DFT results

Task: estimate the r2SCAN meta-GGA result for MgFeRh2C (P4/mmm).
Answer: L* value 76, a* (CIELAB colour) 1, b* coordinate in CIELAB colour space -1 and C* value in CIELAB color space 2

Task: estimate the r2SCAN meta-GGA result for InZn$_{2}$Au$_{6}$ (C2/m).
Answer: L* value 93, a* (CIELAB colour) -1, b* coordinate in CIELAB colour space 7 and C* value in CIELAB color space 7

Task: estimate the r2SCAN meta-GGA result for ErNi4B (P6/mmm).
Answer: L* value 83, a* (CIELAB colour) 0.00, b* coordinate in CIELAB colour space 3 and C* value in CIELAB color space 3

Task: estimate the r2SCAN meta-GGA result for NbVMo4 (P4/mmm).
Answer: L* value 81, a* (CIELAB colour) -3, b* coordinate in CIELAB colour space 1 and C* value in CIELAB color space 3

Task: estimate the r2SCAN+rVV10 result for Y2SeBr2 (R-3m).
Answer: L* value 66, a* (CIELAB colour) 10, b* coordinate in CIELAB colour space -18 and C* value in CIELAB color space 21

Task: estimate the r2SCAN meta-GGA result for ZnCu$_{11}$ (P2/m).
Answer: L* value 86, a* (CIELAB colour) 2, b* coordinate in CIELAB colour space 9 and C* value in CIELAB color space 9

Q: What does r2SCAN meta-GGA give for Ti$_{8}$C$_{3}$N$_{3}$S$_{2}$ (P-3m1)?
A: The L* value is 76, the a* (CIELAB colour) is 9, the b* coordinate in CIELAB colour space is 11 and the C* value in CIELAB color space is 14.

Q: What does r2SCAN meta-GGA give for WYB$_{3}$ (P2$_{1}$/m)?
A: The L* value is 74, the a* (CIELAB colour) is 1, the b* coordinate in CIELAB colour space is 2 and the C* value in CIELAB color space is 2.

Q: What does r2SCAN meta-GGA give for Nb6C2N (P-3m1)?
A: The L* value is 78, the a* (CIELAB colour) is 0.00, the b* coordinate in CIELAB colour space is 3 and the C* value in CIELAB color space is 3.

Task: estimate the r2SCAN meta-GGA result for Mg2Cu2Ge (C2/c).
Answer: L* value 80, a* (CIELAB colour) 0.00, b* coordinate in CIELAB colour space -1 and C* value in CIELAB color space 1

Task: estimate the r2SCAN meta-GGA result for ZnCa$_{2}$Si (P2$_{1}$/m).
Answer: L* value 79, a* (CIELAB colour) -2, b* coordinate in CIELAB colour space 9 and C* value in CIELAB color space 9

Q: What does r2SCAN meta-GGA give for Ru$_{4}$Sc$_{5}$Ge (P4/mmm)?
A: The L* value is 73, the a* (CIELAB colour) is -2, the b* coordinate in CIELAB colour space is 4 and the C* value in CIELAB color space is 4.

Task: estimate the r2SCAN+rVV10 result for Ca$_{2}$SbAs$_{2}$ (P4/mbm).
Answer: L* value 74, a* (CIELAB colour) -3, b* coordinate in CIELAB colour space -3 and C* value in CIELAB color space 4

Task: estimate the r2SCAN meta-GGA result for BaRh3In2 (P6/mmm).
Answer: L* value 80, a* (CIELAB colour) -6, b* coordinate in CIELAB colour space 12 and C* value in CIELAB color space 13

Q: What does r2SCAN meta-GGA give for WV$_{4}$Ta (F-43m)?
A: The L* value is 84, the a* (CIELAB colour) is -2, the b* coordinate in CIELAB colour space is 2 and the C* value in CIELAB color space is 3.

Q: What does r2SCAN meta-GGA give for Co$_{2}$CaSi (R-3m)?
A: The L* value is 74, the a* (CIELAB colour) is 4, the b* coordinate in CIELAB colour space is 2 and the C* value in CIELAB color space is 5.